When the ZrMoN2 (11-20) surface [#187] (4.4 Å film) is calculated with DFT (PBEsol), the work function is 3.67 eV.
We ran hybrid DFT (HSE06) on a sheet of 1T-CrTe2 [P-3m1] (2 layers) (remark: doubtful: this k-mesh is coarse for a metal) and found that its work function is 5.77 eV.
We ran DFT (LDA) on the (100) surface of GaSb [I-4m2] (8.2 Å film) and found that its work function is 4.64 eV. In experiments on GaSb (F-43m), the work function is 4 eV (single crystal, (100) face, p-type).
When the LaRu2As2 (100) surface [#139] (8.4 Å film) is calculated with DFT (PBE), the work function is 4.01 eV.
We ran DFT (PBEsol) on the PtPdSi (100) surface [#119] (6.0 Å film) (remark: doubtful) and found that its work function is 4.94 eV.
When the Fe2CoNi (110) surface [#123] (6.1 Å film) is calculated with BLYP, the work function is 4.26 eV.
We ran DFT (PBE) on the (10-10) surface of BaTaS3 [P63/mmc] (6.0 Å film) and found that its work function is 2.88 eV.
When the ZrN (10-10) surface [#194] (5.5 Å film) is calculated with DFT (r2SCAN), the work function is 3.65 eV. Measurements on ZrN (Fm-3m) find a work function of 3.9 eV.
When the TiRh (11-20) surface [#166] (10.2 Å film) is calculated with vdW-DF-cx, the work function is 3.99 eV.
When the (100) surface of ThRhSi3 [I4mm] (4.2 Å film) is calculated with DFT (r2SCAN), the work function is 4.38 eV.
When a (0001)-oriented film of Cu2Al3 (about 10 Å thick) is calculated with DFT (PBEsol), the work function is 4.27 eV.
We ran DFT (LDA) on the (0001) surface of δ-Ni2Al3 [P-3m1] (19.7 Å film) and found that its work function is 4.37 eV.